Crystal & Symmetry & Functional & Result \\
\hline
Ag2HgCl5 & C2/c & r²SCAN+rVV10 with the gap of HSE06, with independent particles & film's extinction coefficient k at 248 nm 0.26; film's refractive index n at 248 nm 2.13 \\
inverse spinel Zn2SnO4 & Imma, No. 74 & MPB, on r²SCAN with the gap of HSE06 & shortest wavelength at which a waveguide's dispersion is anomalous 671 nm \\